Simulation summary

ZnPtO3 [R-3] / r²SCAN+rVV10 / ΔE_f: -1.05 eV per atom
Pt4B3 [C2/c] / DFT (r2SCAN) / ΔE_f: -0.18 eV per atom